Compound	Space group	Case	Theory	Remark	Result
Cs2PtCl2Br2	Pmm2	O substituting for Br, 1 in 8	HSE06	-	cell length a 4.820 Å; lattice constant b 7.645 Å; c-axis length 7.662 Å; mean separation between the doped site and its nearest neighbour (NN) 1.861 Å; relative change in mean atomic volume -1.889 %
V₂MoFe	P4/mmm, #123	nickel substitutional on iron, 1/8 substitution	r2SCAN+rVV10	doubtful: the cells may be in different spin or electronic states, so their differences needn't come from the stated change	ΔE_sub -1.81 eV
Sn₂TiO₄	P4₂/mbc, #135	gallium substitutional on tin, 1/8 substitution	PBEsol+U	-	cell spin magnetic moment 0.999 μB; maximum spin magnetic moment on a single atom 0.301 μB
In5GaAs2Sb4	P1	-	LDA	-	calculated electronic gap between occupied and empty levels 0.000 eV
Cu3AsSe4	I-42m	Sb substituting for Cu (site 2 of 2), 1 in 12	r²SCAN	-	ΔE_sub 1.25 eV
(11-20) Co₃PtNi₂ surface	P3m1, #156	5.1 Å slab	HSEsol	doubtful: it includes the strain energy of another functional's geometry	surface energy γ 1.97 J m-2
(100) Ba₂SrFeO₆ surface	I4/m, #87	8.8 Å slab	HSEsol	-	maximum spin magnetic moment on a single atom 2.799 μB
InGa₃P₃As	Pm, #6	-	GGA-PBEsol	-	calculated electronic band gap 0.85 eV
La2Cu4GeSb3	P-4m2	-	HSE06	-	density of states within about 0.4 eV of the Fermi energy 0.142 states/eV per atom
MgTiFe4	F-43m	-	PBEsol+DMFT	-	long-time d-shell moment in the paramagnet (maximum over sites) 1.195 μB; maximum equal-time d-shell moment 2.103 μB
In3AlN4	Pmn21	neutral N vacancy (site 1 of 4), 32-atom cell	r²SCAN	-	mean outward displacement of first-shell atoms from the defect site -0.090 Å; largest host-atom relaxation distance 0.161 Å
Mo₄SSe₂Te₅	P3m1, #156	-	LDA	-	calculated electronic gap between occupied and empty levels 0.071 eV